Simulation summary

Calculations on the (101̄1) surface of Sn₄SbP₂ (R3̄m, No. 166) (slab thickness = 10.5 Å) with HISS yield an E_vac − E_F of 4.67 eV. With vdW-DF, we obtain for the (110) surface of Sc₃HfCu₂ (P4/mmm, No. 123) (slab thickness = 4.5 Å) an E_vac − E_F of 2.71 eV. Calculations on the (001) surface of Ti₅Ru₆Al (Immm, No. 71) (slab thickness = 19.3 Å) with HSE06 yield an E_vac − E_F of 4.50 eV. With HSE12s, we obtain for the (0001) surface of RhZn₂Ga (P6₃/mmc, No. 194) (slab thickness = 7.9 Å) an E_vac − E_F of 4.12 eV. Calculations on the (110) surface of MgZrPtPd (F4̄3m, No. 216) (slab thickness = 11.4 Å) with PBEsol yield an E_vac − E_F of 4.01 eV. With r2SCAN, we obtain for the (010) surface of ordered MoSi₀.₅Ge₁.₅ (Cm, No. 8) (slab thickness = 9.8 Å) an E_vac − E_F of 4.70 eV. Calculations on a (110)-oriented slab of HfPdCu (approx. thickness 7 Å, Mn instead of the outermost Cu) with PBEsol yield an E_vac − E_F of 4.38 eV. Calculations on a (001)-oriented slab of NbRh (approx. thickness 11 Å, Ta instead of the outermost Nb) with HSE06 yield an E_vac − E_F of 4.52 eV. Calculations on the (100) surface of MnFe₂Ni (I4/mmm, No. 139) (slab thickness = 6.9 Å) with PBEsol (remark: doubtful) yield an E_vac − E_F of 4.54 eV. Calculations on the (110) surface of MnFe3 (P4/mmm) (3.9 Å film) with PBEsol yield an E_vac − E_F of 4.18 eV. Calculations on the (010) surface of Hf₃WC₄ (C2/m, No. 12) (slab thickness = 6.4 Å) with HSE06 yield an E_vac − E_F of 3.66 eV. Calculations on the (110) surface of VCrFeSi (F4̄3m, No. 216) (slab thickness = 4.0 Å) with rMS-RPBEl (remark: doubtful) yield an E_vac − E_F of 4.35 eV. Calculations on a (010)-oriented slab of BaIr₂Sn₂ (~12 Å thick, indexed on the ordered crystal's axes, outermost Sn replaced by Si) with SOGGA yield an E_vac − E_F of 3.81 eV. Calculations on a (100)-oriented slab of CoGe₂ (approx. thickness 7 Å, Pt instead of the outermost Co) with HISS+SOC yield an E_vac − E_F of 4.94 eV. Calculations on the (110) surface of MoFe₄ (I4/m, No. 87) (slab thickness = 9.0 Å) with r2SCAN (remark: doubtful) yield an E_vac − E_F of 3.89 eV. With r2SCAN+SOC, we obtain for the (010) surface of Rh₂O₃(II) (slab thickness = 10.3 Å) an E_vac − E_F of 5.53 eV. Calculations on a (10-10) film of CaSn2 (about 12 Å thick, with Pb for the outermost Sn) with HSEsol (remark: doubtful: this k-mesh is coarse for a metal) yield an E_vac − E_F of 4.26 eV. With PBEsol, we obtain for the (112̄0) surface of Ag₃Cu₂Al₃ (R3m, No. 160) (slab thickness = 4.2 Å) an E_vac − E_F of 4.41 eV. With optB88-vdW, we obtain for the (100) surface of Sr2As (I4/mmm) (4.8 Å film) an E_vac − E_F of 2.14 eV. With r2SCAN, we obtain for the (110) surface of SrAg2Al2 (P4/nmm) (4.4 Å film) an E_vac − E_F of 3.39 eV. Calculations on a sheet of HfZrTaS6 (P312) (1 layer) with HSE12s yield an E_vac − E_F of 5.27 eV. With BLYP, we obtain for the (10-11) surface of LaV6Sn6 (P6/mmm) (8.4 Å film) an E_vac − E_F of 3.82 eV. Calculations on the (010) surface of La₂InGe (Amm2, No. 38) (slab thickness = 13.9 Å) with HISS yield an E_vac − E_F of 3.19 eV. Calculations on a sheet of V2Te3 (C2/m) (2 layers) with BEEF-vdW yield an E_vac − E_F of 4.81 eV. Calculations on the (101) surface of Co₂Fe (I4/mcm, No. 140) (slab thickness = 8.6 Å) with PBEsol yield an E_vac − E_F of 4.20 eV. With HSE06, we obtain for the (110) surface of HfPt₂ (I4/mmm, No. 139) (slab thickness = 12.1 Å) an E_vac − E_F of 4.40 eV. With r2SCAN, we obtain for the (111) surface of Ti₆Al₂C (Fm3̄m, No. 225) (slab thickness = 4.7 Å) (remark: doubtful) an E_vac − E_F of 4.14 eV. Calculations on a (100) film of AuIn8Bi2 (about 8 Å thick (on the ordered crystal's own axes), with Ga for the outermost In) with r2SCAN yield an E_vac − E_F of 3.92 eV. With LDA, we obtain for the (010) surface of Ca₂GaAl₂ (C2/m, No. 12) (slab thickness = 8.9 Å) an E_vac − E_F of 3.53 eV. With HSE06, we obtain for the (100) surface of AgInBi (Immm, No. 71) (slab thickness = 8.3 Å) an E_vac − E_F of 4.11 eV. Calculations on the (110) surface of Sc₃AuAl₂ (P4/mmm, No. 123) (slab thickness = 7.2 Å) with AM05 yield an E_vac − E_F of 3.52 eV. With vdW-DF-cx, we obtain for a (101) film of Ag2Cu3 (about 8 Å thick) an E_vac − E_F of 4.30 eV.